Calculated properties

According to PBEsol on rescaled r²SCAN geometries, interstitial He in Ta (P42/mnm) (under 1 bar of He, if no compound forms) (remark: not checked against measurements) has a log10 of the solubility in He atoms per host atom (100 °C) of -47.6, a log10 of the solubility in He atoms per host atom (400 °C) of -29.3 and a log10 of the solubility in He atoms per host atom (800 °C) of -20.7. At the r²SCAN+rVV10 on rescaled r²SCAN geometries level, interstitial He in WC (P-6m2) (under 1 bar of He, if no compound forms) (remark: not checked against measurements) shows a log10 of the solubility in He atoms per host atom (100 °C) of -79.4, a log10 of the solubility in He atoms per host atom (400 °C) of -47.0 and a log10 of the solubility in He atoms per host atom (800 °C) of -31.9. At the RPBE on rescaled r²SCAN geometries level, He trapped at a vacancy in W (Pm-3n) (the lowest of the inequivalent W sites, vacancies in equilibrium, under 1 bar of He, if no compound forms) (remark: not checked against measurements) shows a log10 of the solubility in He atoms per host atom (100 °C) of -79.5, a log10 of the solubility in He atoms per host atom (400 °C) of -46.8 and a log10 of the solubility in He atoms per host atom (800 °C) of -31.6.